{"formula": "Mn0.5Zr0.5Pt3", "sg": "Pm-3m", "case": "random alloy", "xc": "DFT (r2SCAN)", "mean absolute spin magnetic moment within Mn atomic spheres [μB]": 4.20, "mean absolute spin magnetic moment within Pt atomic spheres [μB]": 0.12}
{"formula": "olivine-type magnesium thioaluminate(1 1 0) surface", "case": "AlS4-terminated, with Mg beneath, from the bulk band edges", "xc": "DFT (r2SCAN)", "VBM depth below vacuum [eV]": 7.49}
{"formula": "barium manganese germanide BaMn2Ge2", "sg": "I4/mmm", "case": "neutral Mn vacancy, μ_Mn at the Mn-rich limit", "xc": "DFT (r2SCAN)", "formation energy [eV]": 1.60}
{"formula": "Cu2FeSnSe4 (CFTSe)", "sg": "I-42m", "case": "(1 1 0) slab, Se-terminated, with 2 Cu beneath and, on the other side, FeSnSe2-terminated, with Se beneath", "xc": "DFT (r2SCAN)", "γ_avg [J/m^2]": 0.43, "mean tensile surface stress averaged over in-plane directions [N/m]": 0.5}